Within WC, CuKH₃ in I4/mcm (+2.4% uniaxial strain parallel to [110]) (remark: doubtful: it relaxed to a cell whose proportions differ from the given one's by over 8%; without LO-TO splitting) is found to have a top zone-centre optical mode of 1615 1/cm.
Al4TeSe2S in Cm was studied in revPBE, where its volume per atom equals 25.9 Å3/atom.
zinc-blende ZnS in F-43m (-2.4% uniaxial strain along [110]) was studied in HSE06@PBE, where its calculated electronic band gap equals 3.07 eV. When unstrained ZnS (cubic, F-43m) is measured, the band gap is 3.68 eV (298 K).
ordered Co₂Si₀.₇₅Ge₀.₂₅ in Pm (magnetic ordering: ferromagnetic) was studied in PBEsol, where its electronic density of states near the Fermi level (within about 0.4 eV) equals 1.000 states/eV per atom, its spin polarisation of the electronic states near the Fermi level equals -6.36 % and its largest on-site spin moment equals 0.326 μ_B.